First-principles data

| formula | space group | case | theory | remark | pair binding energy (positive when binding is favorable) [eV] |
|---|---|---|---|---|---|
| Mo | Im-3m | N_i–P_Mo defect pair, 108-site supercell, pair distance 2.84 Å, no shared host neighbors, N coordinated to 5 Mo | PBEsol on rescaled r2SCAN geometries | not checked against measurements; the interaction reaches far, so further shells and periodic images may matter; may not be converged with the k-mesh | -0.024 |